First-principles data

| compound | system | method | remark | result |
|---|---|---|---|---|
| Ag_4 on single-layer WSe2 | lowest-energy geometry found, no chemical reaction with the support | rev-vdW-DF2 | the same calculation in r2SCAN+rVV10 missed its lab check; a cluster changed between flat and heaped in this method; the flat form may be barely stable, or a saddle | energy per atom to break the cluster up completely into isolated adatoms on the surface 0.88 eV; binding energy of one atom to the rest of the adsorbed cluster, relative to an isolated adatom (positive if bound) 1.39 eV; energy per atom relative to the bulk metal 1.30 eV; Eb = (E_slab + n E_atom − E_cluster/slab)/n 1.47 eV; energy to split into supported clusters of 2 and 2 atoms 1.09 eV |
| a 2-atom Ag cluster on α-cristobalite SiO2(101) with 4.9 single silanols per nm² | lowest form found, unreacted with the surface | DFT (PBEsol) | the same calculation in r2SCAN+rVV10 missed its lab check; the flat form isn't level | energy per atom to break the cluster up completely into isolated adatoms on the surface 1.13 eV; binding energy of one atom to the rest of the adsorbed cluster, relative to an isolated adatom (positive if bound) 2.26 eV; energy per atom relative to the bulk metal 1.73 eV; Eb = (E_slab + n E_atom − E_cluster/slab)/n 1.36 eV |
| cluster of 4 In atoms on the bare AlN(10-10) surface | lowest-energy geometry found, no chemical reaction with the support | rev-vdW-DF2 | the same calculation in r2SCAN+rVV10 missed its lab check | energy per atom to break the cluster up completely into isolated adatoms on the surface 0.37 eV; binding energy of one atom to the rest of the adsorbed cluster, relative to an isolated adatom (positive if bound) 0.66 eV; Eb = (E_slab + n E_atom − E_cluster/slab)/n 2.36 eV; energy to split into supported clusters of 2 and 2 atoms 1.05 eV |
| cluster of 3 Rh atoms on the bare GaAs(110) surface | putative ground state, reactive adsorption included | r2SCAN+rVV10 | this method missed its lab check; an atom lies within the surface; it reacts with the surface, and a lower structure may well be missing; the program warned about an electronic state | energy per atom to break the cluster up completely into isolated adatoms on the surface 0.55 eV; energy per atom relative to the bulk metal 0.73 eV; Eb = (E_slab + n E_atom − E_cluster/slab)/n 5.05 eV |
| Al_3 cluster on the clean m-HfO2(-111) surface | lowest-energy geometry found, no chemical reaction with the support | DFT (PBEsol) | the same calculation in r2SCAN+rVV10 missed its lab check; rests on an intact structure that is metastable against reacting with the surface | energy per atom to break the cluster up completely into isolated adatoms on the surface 0.35 eV; binding energy of one atom to the rest of the adsorbed cluster, relative to an isolated adatom (positive if bound) 0.71 eV |
| a 5-atom Ru cluster on bare β-Mo2N(001) | lowest form found, unreacted with the surface | DFT (PBEsol) | the same calculation in r2SCAN+rVV10 missed its lab check; rests on an intact structure that is metastable against reacting with the surface | energy per atom to break the cluster up completely into isolated adatoms on the surface 0.42 eV; binding energy of one atom to the rest of the adsorbed cluster, relative to an isolated adatom (positive if bound) 0.73 eV; energy to split into supported clusters of 3 and 2 atoms 1.36 eV |
| a 3-atom Ru cluster on bare TiC(100) | lowest form found, unreacted with the surface | r2SCAN+rVV10 | this method missed its lab check; rests on an intact structure that is metastable against reacting with the surface | energy per atom to break the cluster up completely into isolated adatoms on the surface 0.47 eV; binding energy of one atom to the rest of the adsorbed cluster, relative to an isolated adatom (positive if bound) 0.64 eV; energy per atom relative to the bulk metal 1.90 eV; Eb = (E_slab + n E_atom − E_cluster/slab)/n 4.77 eV |
| 4-atom Ti cluster on the bare, p(2×2)-reconstructed Si(100) surface with buckled dimers | lowest-energy geometry found, no chemical reaction with the support | HSE06+D3(BJ)//r2SCAN+rVV10 | the same calculation in r2SCAN+rVV10 missed its lab check; may include a change of the surface itself; an atom lies within the surface; a much lower form may have been missed; the program warned about an electronic state; the flat form isn't level | energy per atom to break the cluster up completely into isolated adatoms on the surface 0.19 eV; Eb = (E_slab + n E_atom − E_cluster/slab)/n 4.72 eV |
| a 5-atom W cluster on Ta(110) | lowest form found, unreacted with the surface | RPBE | the same calculation in r2SCAN+rVV10 missed its lab check | energy per atom to break the cluster up completely into isolated adatoms on the surface 0.55 eV; binding energy of one atom to the rest of the adsorbed cluster, relative to an isolated adatom (positive if bound) 0.55 eV; energy per atom relative to the bulk metal 1.02 eV; Eb = (E_slab + n E_atom − E_cluster/slab)/n 6.63 eV; energy to split into supported clusters of 3 and 2 atoms 1.14 eV |
| Ru_2 cluster on the clean Ti-terminated TiN(111) surface | lowest-energy geometry found, no chemical reaction with the support | r2SCAN+rVV10 | this method missed its lab check; the program warned about an electronic state; the slab's magnetism may be an artefact | energy per atom to break the cluster up completely into isolated adatoms on the surface 0.01 eV; binding energy of one atom to the rest of the adsorbed cluster, relative to an isolated adatom (positive if bound) 0.02 eV |
| 4-atom ruthenium cluster on the bare (110) surface of rutile TiO2 | lowest-energy geometry found, no chemical reaction with the support | r2SCAN+rVV10 | this method missed its lab check; depends on the slab's thickness | energy per atom to break the cluster up completely into isolated adatoms on the surface 1.55 eV; binding energy of one atom to the rest of the adsorbed cluster, relative to an isolated adatom (positive if bound) 2.17 eV; energy per atom relative to the bulk metal 2.62 eV; Eb = (E_slab + n E_atom − E_cluster/slab)/n 4.05 eV; energy to split into supported clusters of 2 and 2 atoms 1.97 eV |
| adsorbed Sb cluster of size n = 6 on Mo(110) | lowest-energy geometry found, no chemical reaction with the support | DFT (PBEsol) | the same calculation in r2SCAN+rVV10 missed its lab check | energy per atom to break the cluster up completely into isolated adatoms on the surface -0.14 eV; Eb = (E_slab + n E_atom − E_cluster/slab)/n 4.89 eV; energy to split into supported clusters of 4 and 2 atoms 0.09 eV; energy to split into supported clusters of 3 and 3 atoms -0.18 eV |
| W_2 cluster on an h-BN monolayer | lowest-energy geometry found, no chemical reaction with the support | rev-vdW-DF2 | the same calculation in r2SCAN+rVV10 missed its lab check; the flat form isn't level | energy per atom to break the cluster up completely into isolated adatoms on the surface 2.62 eV; binding energy of one atom to the rest of the adsorbed cluster, relative to an isolated adatom (positive if bound) 5.25 eV; energy per atom relative to the bulk metal 5.76 eV; Eb = (E_slab + n E_atom − E_cluster/slab)/n 2.98 eV |
| adsorbed Ag cluster of size n = 3 on Cu(111) | lowest-energy geometry found, no chemical reaction with the support | RPBE | the same calculation in r2SCAN+rVV10 missed its lab check | energy per atom to break the cluster up completely into isolated adatoms on the surface 0.00 eV; binding energy of one atom to the rest of the adsorbed cluster, relative to an isolated adatom (positive if bound) 0.00 eV; energy per atom relative to the bulk metal 0.17 eV; Eb = (E_slab + n E_atom − E_cluster/slab)/n 1.85 eV |
| adsorbed Au cluster of size n = 2 on Al(111) | lowest-energy geometry found, no chemical reaction with the support | DFT (PBEsol) | the same calculation in r2SCAN+rVV10 missed its lab check | energy per atom to break the cluster up completely into isolated adatoms on the surface 0.10 eV; binding energy of one atom to the rest of the adsorbed cluster, relative to an isolated adatom (positive if bound) 0.20 eV; energy per atom relative to the bulk metal -0.14 eV; Eb = (E_slab + n E_atom − E_cluster/slab)/n 3.87 eV |
| In3/MoS2 monolayer, freestanding, with 1 in 16 top S atoms vacant | lowest-energy geometry found, no chemical reaction with the support | rev-vdW-DF2 | the same calculation in r2SCAN+rVV10 missed its lab check; each separated part has a vacancy of its own; a much lower form may have been missed; a cluster changed between flat and heaped in this method; the heaped form may be barely stable, or a saddle; the flat form isn't level | energy per atom to break the cluster up completely into isolated adatoms on the surface -0.24 eV; binding energy of one atom to the rest of the adsorbed cluster, relative to an isolated adatom (positive if bound) -0.32 eV |
| cluster of 3 Ru atoms on the bare ZrN(100) surface | lowest-energy geometry found, no chemical reaction with the support | r2SCAN+rVV10 | this method missed its lab check | energy per atom to break the cluster up completely into isolated adatoms on the surface 0.47 eV; energy per atom relative to the bulk metal 1.67 eV; Eb = (E_slab + n E_atom − E_cluster/slab)/n 5.00 eV |
| a 6-atom Ag cluster on W(110) | lowest form found, unreacted with the surface | RPBE | the same calculation in r2SCAN+rVV10 missed its lab check | energy per atom to break the cluster up completely into isolated adatoms on the surface 0.02 eV; binding energy of one atom to the rest of the adsorbed cluster, relative to an isolated adatom (positive if bound) 0.05 eV; energy per atom relative to the bulk metal -0.32 eV; Eb = (E_slab + n E_atom − E_cluster/slab)/n 2.33 eV; energy to split into supported clusters of 4 and 2 atoms 0.05 eV; energy to split into supported clusters of 3 and 3 atoms 0.09 eV |
| Ir_6 on bare wz-ZnO(10-10) | lowest-energy geometry found, no chemical reaction with the support | r2SCAN+rVV10 | this method missed its lab check; a larger cell may hold a lower, longer shape; rests on an intact structure that is metastable against reacting with the surface; the flat form isn't level | energy per atom to break the cluster up completely into isolated adatoms on the surface 2.36 eV; binding energy of one atom to the rest of the adsorbed cluster, relative to an isolated adatom (positive if bound) 2.94 eV; energy per atom relative to the bulk metal 2.46 eV; Eb = (E_slab + n E_atom − E_cluster/slab)/n 5.12 eV; energy to split into supported clusters of 4 and 2 atoms 3.28 eV; energy to split into supported clusters of 3 and 3 atoms 3.09 eV |
| a 4-atom Au cluster on Ir(111) | lowest form found, unreacted with the surface | RPBE | the same calculation in r2SCAN+rVV10 missed its lab check; a larger cell may hold a lower, longer shape | energy per atom to break the cluster up completely into isolated adatoms on the surface 0.05 eV; binding energy of one atom to the rest of the adsorbed cluster, relative to an isolated adatom (positive if bound) 0.04 eV; energy per atom relative to the bulk metal -0.01 eV; Eb = (E_slab + n E_atom − E_cluster/slab)/n 2.47 eV; energy to split into supported clusters of 2 and 2 atoms 0.11 eV |
| Au_3/graphene | lowest-energy geometry found, no chemical reaction with the support | DFT (PBEsol) | the same calculation in r2SCAN+rVV10 missed its lab check | energy per atom to break the cluster up completely into isolated adatoms on the surface 1.33 eV; binding energy of one atom to the rest of the adsorbed cluster, relative to an isolated adatom (positive if bound) 1.31 eV; energy per atom relative to the bulk metal 2.00 eV; Eb = (E_slab + n E_atom − E_cluster/slab)/n 1.74 eV |
| 3-atom Rh cluster on bare C54-TiSi2(001) | putative ground state, reactive adsorption included | r2SCAN+rVV10 | this method missed its lab check; may include a change of the surface itself; it reacts with the surface, and a lower structure may well be missing; the thin slab distorts; the surface is metastable, as it has a lower form | energy per atom to break the cluster up completely into isolated adatoms on the surface -0.52 eV |
| adsorbed Ni cluster of size n = 4 on Rh(111) | lowest-energy geometry found, no chemical reaction with the support | RPBE | the same calculation in r2SCAN+rVV10 missed its lab check | energy per atom to break the cluster up completely into isolated adatoms on the surface 0.35 eV; binding energy of one atom to the rest of the adsorbed cluster, relative to an isolated adatom (positive if bound) 0.50 eV; energy per atom relative to the bulk metal 0.59 eV; Eb = (E_slab + n E_atom − E_cluster/slab)/n 3.55 eV; energy to split into supported clusters of 2 and 2 atoms 0.82 eV |
| Ag_5 cluster on the clean W-terminated WC(0001) surface | lowest-energy geometry found, no chemical reaction with the support | r2SCAN+rVV10 | this method missed its lab check | energy per atom to break the cluster up completely into isolated adatoms on the surface 0.04 eV; energy per atom relative to the bulk metal 0.02 eV; Eb = (E_slab + n E_atom − E_cluster/slab)/n 3.15 eV; energy to split into supported clusters of 3 and 2 atoms 0.36 eV |
| Pd_6 on Ru(0001)-(2×2)-O (0.25 ML, hcp sites) | lowest-energy geometry found, no chemical reaction with the support | r2SCAN+rVV10 | this method missed its lab check; a larger cell may hold a lower, longer shape; rests on an intact structure that is metastable against reacting with the surface; the slab's magnetism may be an artefact | energy per atom to break the cluster up completely into isolated adatoms on the surface 0.23 eV; binding energy of one atom to the rest of the adsorbed cluster, relative to an isolated adatom (positive if bound) 0.20 eV; Eb = (E_slab + n E_atom − E_cluster/slab)/n 3.92 eV; energy to split into supported clusters of 4 and 2 atoms 0.54 eV; energy to split into supported clusters of 3 and 3 atoms 0.38 eV |
| cluster of 5 Cu atoms on the bare GaN(10-10) surface | lowest-energy geometry found, no chemical reaction with the support | DFT (PBEsol) | the same calculation in r2SCAN+rVV10 missed its lab check | energy per atom to break the cluster up completely into isolated adatoms on the surface 0.77 eV; binding energy of one atom to the rest of the adsorbed cluster, relative to an isolated adatom (positive if bound) 1.12 eV; energy per atom relative to the bulk metal 0.91 eV; Eb = (E_slab + n E_atom − E_cluster/slab)/n 3.16 eV; energy to split into supported clusters of 3 and 2 atoms 1.08 eV |
| Cu_3 cluster on the clean m-ZrO2(-111) surface | lowest-energy geometry found, no chemical reaction with the support | DFT (PBEsol) | the same calculation in r2SCAN+rVV10 missed its lab check | energy per atom to break the cluster up completely into isolated adatoms on the surface 0.98 eV; binding energy of one atom to the rest of the adsorbed cluster, relative to an isolated adatom (positive if bound) 1.02 eV; energy per atom relative to the bulk metal 1.65 eV; Eb = (E_slab + n E_atom − E_cluster/slab)/n 2.43 eV |
| Ir_2 on clean β-Si3N4(0001) | lowest-energy geometry found, no chemical reaction with the support | HSE06+D3(BJ)//r2SCAN+rVV10 | the same calculation in r2SCAN+rVV10 missed its lab check; the surface is metastable, as it has a lower form | energy per atom to break the cluster up completely into isolated adatoms on the surface 0.30 eV; binding energy of one atom to the rest of the adsorbed cluster, relative to an isolated adatom (positive if bound) 0.60 eV; Eb = (E_slab + n E_atom − E_cluster/slab)/n 6.08 eV |
| Al_6/θ-TaN(0001) with 1 ML NH occupying the next N sites | lowest-energy geometry found, no chemical reaction with the support | DFT (PBEsol) | the same calculation in r2SCAN+rVV10 missed its lab check; an idealized termination | energy per atom to break the cluster up completely into isolated adatoms on the surface -0.51 eV; binding energy of one atom to the rest of the adsorbed cluster, relative to an isolated adatom (positive if bound) -0.74 eV; energy per atom relative to the bulk metal 0.54 eV; Eb = (E_slab + n E_atom − E_cluster/slab)/n 3.27 eV; energy to split into supported clusters of 3 and 3 atoms -0.25 eV |
| Ni_4 cluster on α-Al2O3(0001) hydroxylated with 15.3 bridging OH per nm² | lowest-energy geometry found, no chemical reaction with the support | rev-vdW-DF2 | the same calculation in r2SCAN+rVV10 missed its lab check; may include a change of the surface itself; a cluster changed between flat and heaped in this method; the flat form isn't level | energy per atom to break the cluster up completely into isolated adatoms on the surface 1.36 eV; binding energy of one atom to the rest of the adsorbed cluster, relative to an isolated adatom (positive if bound) 2.18 eV; energy per atom relative to the bulk metal 2.21 eV; energy to split into supported clusters of 2 and 2 atoms 2.28 eV |
| a 2-atom Ir cluster on 4H-SiC(0001), with one H on each top Si atom | lowest form found, including any reaction with the surface | rev-vdW-DF2 | the same calculation in r2SCAN+rVV10 missed its lab check; it reacts with the surface, and a lower structure may well be missing | energy per atom to break the cluster up completely into isolated adatoms on the surface 0.63 eV; energy per atom relative to the bulk metal 2.20 eV; Eb = (E_slab + n E_atom − E_cluster/slab)/n 5.51 eV |